transition-state theory on r²SCAN+rVV10 (no better than guessing on published processes) run on clean Ru(0001) vs. amorphous SiO2 with 4.1 OH/nm², initial uptake of AlCl3 after the inhibitor (dimethylamino)trimethylsilane (100 Pa; a full layer wherever it stays), at 10 Pa precursor (remark: this method missed its lab check on sticking probabilities; first steps on ideal surfaces, not a film's selectivity; one patch of a glass that a learned potential made; the limits are for a further step that takes 1 s or no time; the reference surface relaxed to a lower form; the slab has a lower form; this approach missed its lab check on selectivity; uptake on Ru(0001) is rough; uptake on SiO2 may be too high) finished: lower limit of log10 of the uptake rate on Ru(0001) over that on SiO2 (150 °C) = 2.9, lower limit of log10 of the uptake rate on Ru(0001) over that on SiO2 (250 °C) = 2.7, upper limit of log10 of the uptake rate on Ru(0001) over that on SiO2 (150 °C) = 9.0, upper limit of log10 of the uptake rate on Ru(0001) over that on SiO2 (250 °C) = 8.2